Computed values

## WSTe (P-3m1), two-dimensional crystal, 1 monolayer
PBE results
remark: doubtful
electron affinity: 4.40 eV

## ordered Ga0.8Al0.2P (I-4), (100) surface, 8.7 Å thin film
PBE+D3 results
electron affinity: 3.28 eV

## PbSnSSe (R3m), (11-20) surface, 12.8 Å thin film
PBE results
electron affinity: 3.59 eV

## 3R-MoSSe (R3m), two-dimensional crystal, 2 layers thick
LDA results
remark: doubtful
electron affinity: 4.95 eV

## ordered Ga0.5Al0.5BN2 (Cm), (010) surface, 7.1 Å thin film
HSE06@PBE results
remark: doubtful: differences from other cells or methods may come from unequal k-meshes, smearings or other settings
electron affinity: 2.80 eV

## Pb3Sn2Se2Te3 (Imm2), (010) surface, 12.5 Å thin film
PBEsol results
electron affinity: 3.64 eV

## zinc-blende BN, (110) surface, 5.1 Å thin film
PBE results
electron affinity: 3.89 eV
expt.: BN (cubic, F-43m): electron affinity = -0.3 eV

## BiSbSe2Te (R3m), two-dimensional crystal, 2 layers thick
optB88-vdW results
remark: doubtful
electron affinity: 5.19 eV

## β-Si3N4, (0001) surface, 7.3 Å thin film
revPBE+D3 results
electron affinity: 3.89 eV
expt.: Si3N4 (amorphous): electron affinity = 2.1 eV

## In3As2Sb (P3m1), (11-20) surface, 8.8 Å film
LDA results
electron affinity: 4.08 eV

## HgCdSTe (R3m), (11-20) surface, 6.6 Å film
PBEsol results
electron affinity: 4.10 eV

## ordered Mg0.5Zn0.5O (R3m), (11-20) surface, 4.9 Å thin film
HSEsol results
electron affinity: 3.12 eV

## TiCrCl6 (R3), sheet, 2 layers
rev-vdW-DF2 results
electron affinity: 5.34 eV

## AgI (Fm-3m), (110) surface, 12.7 Å thin film
PBEsol results
electron affinity: 4.41 eV

## KBiS2 (R-3m), (11-20) surface, 6.1 Å film
LAK results
electron affinity: 3.35 eV

## ordered GaTe0.25Se0.25S0.5 (Cm), two-dimensional crystal, 1 monolayer
rev-vdW-DF2 results
remark: doubtful
electron affinity: 4.46 eV

## B3 AlP, (110) surface, 3.9 Å thin film
PBEsol results
electron affinity: 3.85 eV

## LaYO3 (P3m1), (11-20) surface, 7.6 Å thin film
rev-vdW-DF2 results
electron affinity: 1.70 eV

## LiBeAs (P4/nmm), (100) surface, 9.4 Å thin film
SCAN results
electron affinity: 3.05 eV

## InAlO3 (R3c), (11-20) surface, 7.8 Å film
PBE results
electron affinity: 4.81 eV

## CsRbO2 (Imm2), (100) surface, 6.3 Å film
PBE results
electron affinity: 1.31 eV

## brucite MgH2O2, two-dimensional crystal, 1 monolayer
rev-vdW-DF2 results
electron affinity: 1.63 eV

## Cs2Pt3S2Se2 (Fmm2), (110) surface, 5.6 Å thin film
PBE0@PBE results
remark: doubtful: the step to a band edge, which was taken from another method's bands, may not hold here
electron affinity: 2.72 eV

## ordered In0.25Ga0.5Al0.25P (Cm), (010) surface, 7.8 Å thin film
PBEsol results
electron affinity: 3.88 eV

## ordered Ba0.5Sr0.5HfO3 (I-42m), (100) surface, 8.8 Å thin film
PBE results
electron affinity: 2.28 eV

## Na2CdSnSe4 (C2/m), (010) surface, 8.0 Å film
PBE0@PBE results
electron affinity: 3.33 eV

## ordered W0.5Mo0.5Se0.25S0.75Te, two-dimensional crystal
PBEsol results
remark: doubtful
electron affinity: 4.59 eV

## galena (PbS) (Fm-3m), (110) surface, 12.5 Å thin film
LDA results
electron affinity: 3.81 eV
expt.: PbS (Fm-3m): electron affinity = 4.6 eV (300 K)

## rutile SnO2, (110) surface, 10.2 Å thin film
r2SCAN+D3(BJ) results
electron affinity: 6.23 eV
expt.: SnO2 (P42/mnm): electron affinity = 4.8 eV

## MgBe3O4 (P3m1), (11-20) surface, 7.2 Å thin film
HSE06@PBE results
electron affinity: 1.80 eV

## LaVN2F2 (Imma), (110) surface, 10.7 Å film
PBEsol results
electron affinity: 4.01 eV

## Ga2AlAs2Sb (I-4m2), (100) surface, 4.2 Å thin film
MS2 results
electron affinity: 3.94 eV